Simulation summary

formula, space group, system, method, remark, result, experiment
BeSi₂S (11-23), "R3m, rhombohedral", -, r2SCAN meta-GGA, may be polar, surface energy 1.11 J/m², -
zinc silicate phase II, -, temperature: 300, Boltzmann equation in r2SCAN, -, "mean lattice thermal conductivity at 300 K by the Boltzmann equation in r2SCAN 10.48 W/(m K); lattice thermal conductivity in its worst direction at 300 K by the Boltzmann equation in r2SCAN 10.21 W/(m K); ratio of the best direction's lattice thermal conductivity to the worst's at 300 K by the Boltzmann equation in r2SCAN 1.08; mean width of the phonons, as a share of their frequency, at 300 K by the Boltzmann equation in r2SCAN 1.31 %; share of the lattice thermal conductivity that is tunnelling between modes at 300 K by the Boltzmann equation in r2SCAN 2.50 %", -
Ni2SiO4, Fd-3m, temperature: 300, r2SCAN+U, without scattering by spins, lattice thermal conductivity in its best direction at 300 K by the Boltzmann equation in r2SCAN+U 28.11 W/(m K); mean lattice thermal conductivity with one isotope of each element at 300 K by the Boltzmann equation in r2SCAN+U 28.86 W/(m K); lattice thermal conductivity along a at 300 K by the Boltzmann equation in r2SCAN+U 28.11 W/(m K); lattice thermal conductivity along b at 300 K by the Boltzmann equation in r2SCAN+U 28.11 W/(m K); lattice thermal conductivity along c at 300 K by the Boltzmann equation in r2SCAN+U 28.11 W/(m K), -
MoCoP, "Pnma, orthorhombic", start: r²SCAN, G0W0@r2SCAN, -, lifetime of electrons at 2 eV by G0W0 4.4 fs; inelastic mean free path of electrons at 2 eV by G0W0 1.2 nm; lifetime of holes at 2 eV by G0W0 4.6 fs; inelastic mean free path of holes at 2 eV by G0W0 0.6 nm; inelastic mean free path of electrons at 5 eV by G0W0 0.8 nm, -
NiGaSi, "F-43m, cubic", -, isotropic Eliashberg theory in r2SCAN, -, superconducting temperature by isotropic Eliashberg theory 0.6 K, -
popovite (Cu₅O₂(AsO₄)₂), -, -, r2SCAN+U, -, magnetic moment 0.00 μB per atom, -
K₂ZnGeSe₄, "I-42m, tetragonal", window: 150 450, HSE06 hybrid DFT, -, "strongest Raman line between 150 and 450 cm⁻¹ in HSE06 207 cm⁻¹; scattering efficiency of the strongest Raman line between 150 and 450 cm⁻¹ in HSE06 1693.3 10⁻⁹ per cm and steradian; scattering efficiency of all the Raman lines between 150 and 450 cm⁻¹, longitudinal ones aside, in HSE06 2660.9 10⁻⁹ per cm and steradian; share of the strongest Raman line between 150 and 450 cm⁻¹ in the spectrum's area, in HSE06 49 %; highest vibration at Γ, without the longitudinal shift, in HSE06 292 cm⁻¹", -
WFeB, "Pnma, orthorhombic", -, r2SCAN meta-GGA, -, volume 10.5 Å³ per atom, -
iridium monoboride (IrB), "F-43m, cubic", -, r2SCAN+rVV10, -, magnetic moment 0.00 μB per atom, -
Sr₄BeSi₃B₂O₁₄, "P1, triclinic", -, G0W0@r2SCAN (with r2SCAN's spin-orbit coupling added), -, calculated least direct gap by G0W0 with spin-orbit coupling 8.02 eV; calculated excess of the least direct gap over the band gap by G0W0 with spin-orbit coupling 0.21 eV, -
HgZn₂SbI₃, "Pmm2, orthorhombic", carriers: both, HSE06 hybrid DFT, -, "assured complexity factor of the holes in HSE06 6.8; least vertical distance from the holes' band to the next, near its edge, in HSE06 0.74 eV; mean mass of the heavier carrier in HSE06 0.40 mₑ", -
Co₇Pt, "Fm-3m, cubic", -, r2SCAN+DMFT at 600 K with a fixed double counting, -, resistivity's change with a tenth of the assumed scattering rate 47 %, -
Pt₂Cu₄Zn, "C2/m, monoclinic", -, r2SCAN meta-GGA, -, root-mean-square Fermi velocity 7.10 10⁵ m/s; plasma frequency along a 6.39 eV; plasma frequency along b 5.86 eV; plasma frequency along c 6.14 eV, -
chalcopyrite BeSiAs2, I-42d, -, HSE06 hybrid DFT, -, calculated band gap 1.66 eV, -
ZnCo3S4, I-42m, -, r2SCAN meta-GGA, -, formation energy -0.61 eV per atom, -
Ni9O10, P-1, -, r2SCAN+U, -, free path beyond which half of the heat is carried at 300 K by the Boltzmann equation in r2SCAN+U 59.2 nm; share of the heat-carrying phonons' scattering that is by four-phonon collisions at 300 K by the Boltzmann equation in r2SCAN+U 3.0 %; rise in the lattice thermal conductivity in r2SCAN+U at 300 K with one isotope of each element 1.7 %, -
RaNiO(O₂), "Cmc2₁, orthorhombic", -, r2SCAN+U, -, volume 16.9 Å³ per atom, -
thallium(III) chloride (TlCl₃), "Fddd, orthorhombic", temperature: 300, r2SCAN meta-GGA, -, lattice thermal conductivity in its best direction at 300 K by the Boltzmann equation in r2SCAN 0.88 W/(m K); mean lattice thermal conductivity with one isotope of each element at 300 K by the Boltzmann equation in r2SCAN 0.69 W/(m K); share of the heat-carrying phonons' scattering that is by four-phonon collisions at 300 K by the Boltzmann equation in r2SCAN 23.7 %; free path beyond which half of the heat is carried at 300 K by the Boltzmann equation in r2SCAN 12.4 nm; lattice thermal conductivity along a at 300 K by the Boltzmann equation in r2SCAN 0.46 W/(m K); lattice thermal conductivity along b at 300 K by the Boltzmann equation in r2SCAN 0.72 W/(m K), -
Cs₄BaSr₃As₄O₁₂, "P3, trigonal", -, r2SCAN meta-GGA, -, electronic permittivity by r2SCAN 3.15, -
NbCu₇, "Fm-3m, cubic", -, r2SCAN meta-GGA, -, bulk modulus 152 GPa, -
aluminum diboride (AlB₂), "I4₁/amd, tetragonal", -, G0W0@r2SCAN, -, lifetime of electrons at 2 eV by G0W0 13.9 fs; inelastic mean free path of electrons at 2 eV by G0W0 14.3 nm; inelastic mean free path of electrons at 5 eV by G0W0 3.6 nm; lifetime of holes at 2 eV by G0W0 10.1 fs; inelastic mean free path of holes at 2 eV by G0W0 10.0 nm, -
CuGaCl4, P-42c, "temperature: 300, bands: hse06, carriers: electrons, doping: 19", "AMSET without the carriers' screening of phonons (r2SCAN's bands fitted to HSE06's, with spin-orbit coupling)", -, Seebeck coefficient with 10¹⁹ electrons per cm³ at 300 K by AMSET -206 μV/K; peak power factor with electrons at 300 K by AMSET 1.2 μW/(cm K²); peak power factor with electrons at 300 K by AMSET along the best axis 1.2 μW/(cm K²); ratio of the best axis's peak power factor with electrons at 300 K by AMSET to the worst axis's at that doping 1.0; peak figure of merit with electrons at 300 K for an assumed lattice 0.03, -
NaMg₂AlS₄, "Pmn2₁, orthorhombic", -, r2SCAN+rVV10, -, magnetic moment 0.00 μB per atom, -
MgZnSiO4, Pnma, (101) surface, r2SCAN meta-GGA, -, surface energy 1.37 J/m², -
SnSe, P63/mmc, -, r2SCAN+rVV10, -, formation energy -0.36 eV per atom, "SnSe (Pnma): formation enthalpy = -88.6 kJ/mol, or -0.459 eV/atom"
Cu₆HfTaTe₇I, "R3m, rhombohedral", "temperature: 300, bands: hse06, carriers: electrons, doping: 19", strained cells' stresses (r2SCAN), -, "longitudinal modulus, as AMSET was given it 57 GPa", -
Ba₃Zn₂Ge₄, "P-62m, hexagonal", -, r2SCAN meta-GGA, -, density 5.60 g/cm³; cohesive energy 3.35 eV/atom; states at Fermi level 0.373 per eV per atom, -
RbRhTe₂, "R-3m, rhombohedral", -, r2SCAN+rVV10, -, volume 29.1 Å³ per atom, -
aluminum antimonate (AlSbO₄), "P2₁/c, monoclinic", -, r2SCAN meta-GGA, -, formation energy -2.30 eV per atom, -
AgAlTe3, Pnma, -, r2SCAN meta-GGA, -, density 5.60 g/cm³; energy above competing phases 55 meV/atom; cohesive energy 2.95 eV/atom, -
ScAlRhTa₃O₆F₁₂, "P-1, triclinic", -, HSE06 hybrid DFT, -, calculated band gap 2.82 eV, -
CaSn₄Te₅, "P4/nmm, tetragonal", -, HSE06 hybrid DFT, -, calculated least direct gap 0.49 eV, -